Computed values

1. aqueous Si(OH)₂F-H + HF reaction (Si-H cleavage), 3 extra explicit H2O, [etchant] = 1 M, associative alternative to the lowest pathway found: ωB97M-V/SMD//B3LYP-D4 (remark: this method missed its lab check) Gibbs energy of activation at 25 °C taken as the largest increase from the reactants or any preceding minimum 73.7 kJ mol⁻¹
2. Hf_In + H near the interface of amorphous Al₂O₃ on amorphous In₃GaZn₂O₈, 2.4 Å deep in a-In₃GaZn₂O₈, measured from interface 1: r2SCAN meta-GGA (remark: one site in one model; not checked against measurements) passivation energy with respect to molecular H₂ for E_F at midgap of amorphous In₃GaZn₂O₈ (exothermic < 0) -1.50 eV
3. non-crystalline SiO₂ with 4.1 surface OH groups per square nanometer, bis(cyclopentadienyl)cobalt adsorbed, 1.45 nm² supercell: transition-state theory on optB88-vdW//r²SCAN+rVV10 (remark: not checked against measurements; one patch of a glass that a learned potential made; the slab has a lower form) Arrhenius E_a for molecular desorption at 250 °C 0.96 eV, log10 of the first-order rate constant for molecular desorption in s⁻¹ at 150 °C 5.6, log10 of the first-order rate constant for molecular desorption in s⁻¹ at 250 °C 7.8, log10 of the first-order rate constant for molecular desorption in s⁻¹ at 350 °C 9.3, log10 of the first-order rate constant for molecular desorption in s⁻¹ at 450 °C 10.3
4. gas-phase dissociative electron attachment e⁻ + GeMe3(CF3) → GeMe2(CF3) + CH3⁻: B2GP-PLYP-D3(BJ)//ωB97X-D3(BJ) (remark: not checked against measurements) thermochemical threshold E_th(0 K) 3.50 eV
5. (20-21)[1-210] symmetric tilt grain boundary in hcp Ru: r2SCAN meta-GGA largest cavity radius, center to nearest nucleus 2.03 Å
6. non-crystalline HfO₂ carrying 6.7 OH per nm² of surface, C atom (bonded to 3 H and Si; one of 3 alike) of intact adsorbed trimethyl(pyrrolidino)silane, adsorption density 0.84 nm⁻²: PBEsol ΔSCF on r²SCAN+rVV10 geometries (remark: its lab check passed, but had no case like this; one small patch, and a learned potential made the glass) binding energy E_b of the carbon 1s level with respect to the vacuum level of the surface without adsorbates (calibrated to one measured line) 289.06 eV
7. metathesis reaction Al(CH₃)₂Cl + Si₂H₆ → AlH(CH₃)₂ + SiH₃SiH₂Cl in the gas phase: r²SCAN-D4//ωB97X-D3(BJ) (remark: not checked against measurements) ΔH_rxn at 298 K 90.6 kJ mol⁻¹
8. [MoF₂(OH)(H₂O)₃] species in an aqueous medium, octahedral, S = 3/2: B3LYP-D4/C-PCM with no outer waters molybdenum–fluorine bond length 2.013 Å, Mo–O(hydroxide) bond distance 2.034 Å, shortest Mo–O_w bond distance 2.223 Å, longest Mo–OH2 bond length 2.253 Å